alpha-silicon nitride, (0001) biaxial strain, ε∥ = +2.4%, ε⊥ = 0 by GFN1-xTB (tight binding) -> electron effective mass m* 0.86 mₑ [experiment: Si3N4 (amorphous): electron mass = 0.5 m_e (film, approximate value)]
Mo4S5Se3 (Cm) by vdW-DF2 -> electron effective mass m* 0.84 mₑ
PbSc₂TiO₆ (R32, no. 155) by DFT-PBE -> electron effective mass m* 1.79 mₑ
SrPbTi₂O₆ (I4mm, no. 107) by PBEsol+U (remark: doubtful) -> electron effective mass m* 0.78 mₑ
AgLi₃Se₂ (Cmme, no. 67) by DFT-PBEsol -> electron effective mass m* 0.40 mₑ
InGaSc₂N₄ (Pm, no. 6) by DFT-PBEsol -> electron effective mass m* 0.20 mₑ
Li4GeCO6 (C2) by DFT-r2SCAN -> electron effective mass m* 1.30 mₑ
Rb₄PtPdF₁₂ (R-3m, no. 166), pressure: 6 GPa by DFT-PBE -> electron effective mass m* 3.16 mₑ
BaPbZr₂O₆ (P4/mmm, no. 123) by DFT-PBE (remark: doubtful) -> electron effective mass m* 0.90 mₑ
Zn₅HgS₆ (P3m1, no. 156), in the Cd₅HgS₆ lattice by DFT (LDA) -> electron effective mass m* 0.07 mₑ
anti-K2NiF4-type Ca₄Sb₂O, -0.8% (001) biaxial strain by PBE+D3(BJ) -> electron effective mass m* 0.18 mₑ
BaTi₂SnO₆ (P4/mmm, no. 123) by SCAN (remark: doubtful) -> electron effective mass m* 0.67 mₑ
Ba2AlTaO6 (Fm-3m) by DFT-PBE -> electron effective mass m* 0.89 mₑ
ordered In₀.₇₅Ga₀.₂₅S (P3m1, no. 156), in the In₃GaSe₄ lattice by PBE+D3(BJ) -> electron effective mass m* 0.17 mₑ
Sc2Ge2Se5 (P-3m1) by rev-vdW-DF2 -> electron effective mass m* 0.24 mₑ
tin disulfide, two-dimensional crystal, +1% in-plane biaxial strain by TPSS -> electron effective mass m* 0.39 mₑ